Simulation summary

- Zr6AlCrO2 (zirconium aluminum chromium oxide) [Amm2, No. 38]: PET-OMat-S (machine-learned potential) V/N 18 A^3/atom